First-principles data

| Compound | System | Method | Remark | Result |
|---|---|---|---|---|
| pristine ruthenium (0001) substrate | surface Ru atom (bonded to 9 Ru, and to Cl of the adsorbate; level with the adsorbate-free surface's top heavy atom; one of 3 alike) beside intact adsorbed SiHCl3, coverage = 0.99/nm2 | PBEsol ΔSCF on r2SCAN+rVV10 geometries | its lab check passed, but had no case like this; at best metastable, as a reacted form is lower | Ru 3d5/2 core-electron binding energy (CEBE) from EF on a scale anchored to one measured line 279.71 eV; Ru 3d5/2 relative binding energy (substrate line set to zero) -0.29 eV |
| bare RuAl(110) surface | surface Ru atom (bonded to H, 6 Al and 4 Ru; level with the adsorbate-free surface's top heavy atom; one of 3 alike) beside reacted SiH3(NEt2) (split into C4H11NSi (on Al and Ru) and 2 × H (on Ru)), coverage = 1.00/nm2 | RPBE ΔSCF on r2SCAN+rVV10 geometries | its lab check passed, but had no case like this; its calibration, in a metal, may not carry over; other products may be lower | Ru 3d5/2 core-electron binding energy (CEBE) from EF on a scale anchored to one measured line 278.68 eV |